Calculated properties

With r²SCAN, we obtain for LuHf$_{2}$NbO$_{8}$ [Cmm2, #35] a computed band gap E$_{g}$ of 3.24 eV.
Calculations on Mo$_{4}$S$_{7}$Se [P3m1, #156] (at a pressure of 3 GPa) with HSE06@PBE yield a computed band gap E$_{g}$ of 0.90 eV.
With WC, we obtain for LiCuPbN2 [P-4m2] a computed band gap E$_{g}$ of 0.00 eV.
Calculations on L10 AuAg [P4/mmm] (+1% biaxial strain in the (100) plane, other dimensions held) with GGA-PBE yield a computed band gap E$_{g}$ of 0.00 eV.
With PW91, we obtain for Sc$_{2}$Tl [P6$_{3}$/mmc, #194] a computed band gap E$_{g}$ of 0.00 eV.
Calculations on Sc3PbC [Pm-3m] with PW91 yield a computed band gap E$_{g}$ of 0.00 eV.
Calculations on Pb$_{3}$ZrSn$_{2}$O$_{9}$ [Pmm2, #25] with DFT-LDA yield a computed band gap E$_{g}$ of 1.79 eV.
With HSE, we obtain for ScGa$_{2}$AlO$_{6}$ [Cm, #8] (at a pressure of 2.5 GPa) a computed band gap E$_{g}$ of 4.61 eV.